With HSE06-D3(BJ)//r2SCAN+rVV10, we obtain for the etch step (*Si)3Si• + C2F6(g) → (*Si)3SiF + CF3(CF2)(g) (the dangling bond taking F from C2F6) on Si(111) covered by 1 ML F (one per top Si atom) (1.15 nm² cell) (remark: not checked against measurements) an adsorption energy before reaction (negative if bound) of -0.20 eV, a reaction energy (from the separated reactants to the separated products) of -0.26 eV, a reaction energy (from the separated reactants to the adsorbed products, before desorption) of -0.39 eV and a desorption energy of the gaseous product of 0.13 eV.
Calculations on the etch step (*O)3SiH + HCl(g) → (*O)3SiCl + H2(g) (HCl replacing H) on α-cristobalite SiO2(101) with 4.9 Si-H per nm² (1.63 nm² cell) with HSE06-D3(BJ)//r2SCAN+rVV10 with a CCSD(T) cluster correction (remark: not checked against measurements) yield an adsorption energy before reaction (negative if bound) of -0.23 eV, a reaction energy (from the separated reactants to the separated products) of -0.90 eV, a reaction energy (from the separated reactants to the adsorbed products, before desorption) of -0.97 eV and a desorption energy of the gaseous product of 0.07 eV.